Calculations on Ca3V10O25 (space group P1) with r²SCAN+U (remark: the magnetic order is undecided) yield a magnetic moment of 0.16 μB per atom.

With r²SCAN+rVV10, we obtain for tetragonal CuIn$_{3}$Sb$_{2}$Te$_{2}$ (space group P-4m2, no. 115) a magnetic moment of 0.00 μB per atom.

Calculations on tetragonal CuGa$_{3}$As$_{2}$Te$_{2}$ (space group P-4m2, no. 115) with r²SCAN+rVV10 yield a magnetic moment of 0.00 μB per atom.

With r2SCAN meta-GGA, we obtain for monoclinic Ag$_{2}$CdSiTe$_{3}$Se (space group Cm, no. 8) a magnetic moment of 0.00 μB per atom.

With r²SCAN+rVV10, we obtain for orthorhombic SrICl (space group Pnma, no. 62) a magnetic moment of 0.00 μB per atom.

With HSE06 hybrid DFT, we obtain for triclinic Li$_{4}$P$_{2}$O$_{7}$ (space group P-1, no. 2) a magnetic moment of 0.00 μB per atom.

Calculations on tetragonal TiPd$_{3}$Pt$_{4}$ (space group I4/mmm, no. 139) with r2SCAN meta-GGA yield a magnetic moment of 0.00 μB per atom.

With r²SCAN+rVV10, we obtain for monoclinic Mg$_{3}$TeSe$_{2}$ (space group Cc, no. 9) a magnetic moment of 0.00 μB per atom.

With r²SCAN+U, we obtain for orthorhombic LiV$_{4}$O$_{10}$ (space group Pmn2$_{1}$, no. 31) a magnetic moment of 0.00 μB per atom.

With HSE06 hybrid DFT, we obtain for trigonal Ti$_{2}$V$_{4}$O$_{9}$ (space group P-3c1, no. 165) a magnetic moment of 0.00 μB per atom.

Calculations on monoclinic ScMoO$_{2}$ (space group C2/c, no. 15) with r²SCAN+U yield a magnetic moment of 0.00 μB per atom.

Calculations on tetragonal PtO with r²SCAN+rVV10 yield a magnetic moment of 0.00 μB per atom.

With r2SCAN meta-GGA, we obtain for orthorhombic V$_{4}$Mn$_{3}$Os (space group Pmmm, no. 47) a magnetic moment of 0.08 μB per atom.

With r2SCAN meta-GGA, we obtain for MnAlGe (space group Fdd2) a magnetic moment of 0.00 μB per atom. Experiment gives MnAlGe (Cu2Sb type, P4/nmm) a saturation moment per atom of 0.567 μB (spontaneous moment).

With r²SCAN+rVV10, we obtain for cryolite (Na$_{3}$AlF$_{6}$) a magnetic moment of 0.00 μB per atom.

With rev-vdW-DF2, we obtain for monoclinic Sc$_{5}$SbTe$_{5}$ (space group C2/m, no. 12) a magnetic moment of 0.00 μB per atom.

With r2SCAN meta-GGA, we obtain for rhombohedral Al$_{2}$Zr$_{5}$N$_{3}$ (space group R-3m, no. 166) a magnetic moment of 0.00 μB per atom.

Calculations on rhombohedral NH$_{4}$Fe(SO$_{4}$)$_{2}$ (space group R3, no. 146) with r²SCAN+U+rVV10 yield a magnetic moment of 0.00 μB per atom.

With r2SCAN meta-GGA, we obtain for wurtzite BeSe (space group P6$_{3}$mc, no. 186) a magnetic moment of 0.00 μB per atom.

Calculations on LaIn3S6 (space group P21/m) with r²SCAN+rVV10 yield a magnetic moment of 0.00 μB per atom.

With r2SCAN meta-GGA, we obtain for rhombohedral Zn$_{2}$ScSbO$_{6}$ (space group R3, no. 146) a magnetic moment of 0.00 μB per atom.

Calculations on perovskite EuMnO$_{3}$ with r2SCAN meta-GGA (remark: the magnetic order is undecided) yield a magnetic moment of 0.57 μB per atom.

With r2SCAN meta-GGA, we obtain for monoclinic Ni$_{2}$MnTe$_{3}$ (space group P2$_{1}$/m, no. 11) (remark: the magnetic order is undecided) a magnetic moment of 0.00 μB per atom.

With r²SCAN+rVV10, we obtain for Cu2ZnSiTeS3 (space group Cm) a magnetic moment of 0.00 μB per atom.

Calculations on monoclinic CdSiAsP (space group Cc, no. 9) with r2SCAN meta-GGA yield a magnetic moment of 0.00 μB per atom.

With r²SCAN+U, we obtain for orthorhombic Gd$_{2}$TiO$_{5}$ (space group Pnma, no. 62) (remark: the magnetic order is undecided) a magnetic moment of 0.00 μB per atom.

With r2SCAN meta-GGA, we obtain for SrLaMnSbO6 (space group P21) a magnetic moment of 0.00 μB per atom.

Calculations on triclinic Fe$_{13}$Si$_{2}$ (space group P-1, no. 2) with r2SCAN meta-GGA yield a magnetic moment of 2.17 μB per atom.

Calculations on orthorhombic K$_{2}$AuP (space group Cmcm, no. 63) with r²SCAN+rVV10 yield a magnetic moment of 0.00 μB per atom.

Calculations on chalcopyrite CuGaTe$_{2}$ (space group I-42d, no. 122) with r²SCAN+rVV10 yield a magnetic moment of 0.00 μB per atom.

With r²SCANh, we obtain for cubic ZrPdSn (space group F-43m, no. 216) a magnetic moment of 0.00 μB per atom.

Calculations on tetragonal ZrPt$_{8}$ (space group I4/mmm, no. 139) with r2SCAN meta-GGA yield a magnetic moment of 0.00 μB per atom.